Computed values

At the r²SCAN level, NiCr4B4H [Immm, orthorhombic] shows a volume of 8.1 Å³ per atom.
At the r²SCAN level, EuSrP2O6 [P3m1, trigonal] shows a formation energy of -2.77 eV per atom.
At the r2SCAN+D4 level, příbramite (CuSbSe2) [Pnma, orthorhombic] shows a density of 6.06 g/cm³ and an energy above competing phases of 85 meV/atom.
At the HISS level, Rb2LiIrF6 [Fm-3m] shows a calculated band gap by HISS of 5.78 eV and a calculated excess of the least direct gap over the band gap by HISS of 0.00 eV.
According to r2SCAN, by a search for non-collinear orders, ThCr2Si2-type Co2TlSe2 has a net moment with spins free to turn of 0.00 μB per formula unit.
At the r2SCAN linear response, Monte Carlo level, FeSr2O3F [P4/mmm, tetragonal] shows a Néel temperature by linear response of 655 K. In experiments on FeSr2O3F (K2NiF4 type), the Néel temperature is 358 K.
At the r2SCAN+rVV10 level, CoOF [P3m1, trigonal] shows a formation energy of -1.59 eV per atom.
At the HSE06 level, Zn2MnGa2N5 [P1] shows a calculated least direct gap of 2.21 eV.
According to HSE06, Ba2MgI6 [P-3] has a calculated least direct gap of 4.01 eV.
At the r²SCAN level, Mn5Si2P [I4/mcm, tetragonal] shows a calculated band gap of 0.00 eV.
At the r²SCAN level, Al2Mn2Th [I4/mmm, tetragonal] shows a formation energy of -0.25 eV per atom.
At the r²SCAN level, HgRbF4 [I4_1/amd, tetragonal] shows a net magnetic moment of 0.00 μB per atom.
At the r2SCANh level, BeClF [P2_1/c, monoclinic] shows a formation energy of -2.59 eV per atom.
According to r²SCAN, TlGeCl3 [P6_3, hexagonal] has a volume of 31.5 Å³ per atom.
At the PBE0 level, double perovskite InCuCs2Br6 shows a volume of 32.1 Å³ per atom.
According to HSEsol, chalcopyrite CuBSe2 has a calculated band gap of 2.26 eV.
At the r2SCAN+U level, CrFeCs2Cl6 [C2/m, monoclinic] shows a formation energy of -1.75 eV per atom.
According to r2SCAN+U fit to orders, Monte Carlo, Cr2Lu2O7 [I4_1/a, tetragonal] (transition: Curie) has a Curie temperature by the fit to orders of 191 K.
At the r²SCAN level, NpGe2 [C2/c, monoclinic] shows a formation energy of -0.46 eV per atom.
According to r2SCAN+U, VCr3Li2O8 [P4_332, cubic] has a formation energy of -2.38 eV per atom.
According to r2SCAN+rVV10, CrLi2Se2Br [R-3m, rhombohedral] has a density of 4.51 g/cm³, an energy above competing phases of 7 meV/atom and a cohesive energy of 3.63 eV/atom.
According to r²SCAN, AlIrTi [Pnma, orthorhombic] has a volume of 15.4 Å³ per atom.
At the PBE level, Cd4NaAs3 [R-3m, rhombohedral] shows a formation energy of -0.22 eV per atom.
According to rev-vdW-DF2, BiPbO2I [Cmcm, orthorhombic] has a calculated least direct gap of 2.35 eV.